Calculated properties

[harmonic transition-state theory on r2SCAN+rVV10//rev-vdW-DF2] CHCHO* + O* → CCHO* + OH* step on the (321) surface of Mo (remark: the same calculation in rev-vdW-DF2 missed its lab check on barriers): 200 °C forward rate constant per site at unit coverages, log10(k/s⁻¹) = 1.7, 300 °C forward rate constant per site at unit coverages, log10(k/s⁻¹) = 3.7, 400 °C forward rate constant per site at unit coverages, log10(k/s⁻¹) = 5.0, log10 k_b (s⁻¹ per site, unit coverages) at 300 °C = 4.0
[transition-state theory on r2SCAN+rVV10] non-crystalline SiO2 with 4.1 surface OH groups per square nanometer, bis(ethylcyclopentadienyl)ruthenium adsorbed on a full inhibitor layer of pivalic acid (bound by tBuCOOH + OH* → C5H9O2* + H2O; 2.8 per nm²), cell footprint 1.45 nm² (remark: not checked against measurements; one patch of a glass that a learned potential made; the slab has a lower form; with estimated vibrations): Arrhenius activation energy of molecular desorption at 250 °C = 0.55 eV, base-10 logarithm of the Arrhenius A factor for non-dissociative desorption in s⁻¹ at 250 °C = 18.2, log10 of the molecular desorption rate constant in s⁻¹ at 150 °C = 11.7, log10 of the molecular desorption rate constant in s⁻¹ at 250 °C = 12.9